DFT results

vdW-DF-cx gives PdCaP (P6$_{3}$/mmc, No. 194) (on the lattice of SrPdP) a theoretical band gap of 0.0 eV.
r2SCAN meta-GGA gives Co$_{2}$Ru$_{2}$MoNb (Cm, No. 8) (-0.5% biaxial strain in the (001) plane) a density of states within about 0.4 eV of the Fermi energy of 1.007 states/eV per atom.
r2SCAN meta-GGA predicts that Cd3ZnS4 (C2/m) has a mean bond length between the S site and its 6 nearest neighbours of 2.685 angstrom.
DFT-LDA gives NiPdPtFe (I$\bar{4}$m2, No. 119) (remark: doubtful: it includes the strain energy of another functional's geometry) an E$_{form}$ of -0.1 eV/atom.
r2SCAN meta-GGA predicts that Sc2In2Al3N7 (Cm) has an effective mass of electrons of 0.88 m0.
r2SCAN meta-GGA gives MgRh2CoC (P4/mmm) a theoretical band gap of 0.0 eV.
DFT-LDA predicts that B$_{4}$N$_{2}$AsSb (P$\bar{4}$m2, No. 115) has a density of states within about 0.2 eV of the Fermi energy of 0.125 states/eV per atom.
r2SCAN meta-GGA gives Ba4Zn6TlGaSn8 (I-42m) an atomic volume of 27 Å³ per atom.